According to DFT (PBEsol), silica (SiO2) (P6_322, no. 182) (uniaxial strain ∥ [1-100]: -3%) (remark: doubtful: the cell's symmetry or starting geometry may have kept it from a lower structure) has an average electron effective mass of 0.56 m₀. As measured, SiO2 (amorphous) has an electron mass of 0.5 m_e (film, tunnelling effective mass, thermally grown thin oxide, Fowler-Nordheim tunnelling).
According to rev-vdW-DF2, SbGa3Se6 (P2_1/m, no. 11) (at the lattice parameters of SbAs3Se6) has an average electron effective mass of 0.23 m₀.
At the DFT (r2SCAN) level, Li2SiTeO6 (R3, no. 146) shows an average electron effective mass of 0.67 m₀.
According to WC, CaNa2SiSe4 (I-42m, no. 121) has an average electron effective mass of 0.22 m₀.
According to hybrid DFT (HSE06), BiCd2AcO6 (R3, no. 146) (ε_biax = -1.2% in the (0001) plane) has an average electron effective mass of 0.29 m₀.
At the HISS level, C10H24Cu2N4O8 (P-1, no. 2) (remark: not the ground state; doubtful: the k-points may have missed a band edge, or a crossing of bands) shows an average electron effective mass of 5.60 m₀.
At the rev-vdW-DF2 level, Ge5Se2I6 (C2/m, no. 12) shows an average electron effective mass of 0.42 m₀.
At the r²SCAN+rVV10 level, PdSe5SF2 (P1) (remark: doubtful) shows an average electron effective mass of 0.98 m₀.
At the HSE06+D3 level, nitrous oxide (N2O) (Pnma, no. 62) ([001]–[100] shear strain: +2.25%) (remark: doubtful: the differences between the cells may be largely numerical noise or rounding) shows an average electron effective mass of 1.59 m₀.
According to AM05, ZrSrSbAsO8 (Cm, no. 8) has an average electron effective mass of 0.64 m₀.
According to DFT (PBEsol), CdZn3Mg4Se8 (C2, no. 5) (uniaxial strain ∥ [001]: +1.5%) has an average electron effective mass of 0.14 m₀.
At the DFT (PBEsol) level, Cs2HgSe2 (C2/m) shows an average electron effective mass of 0.37 m₀.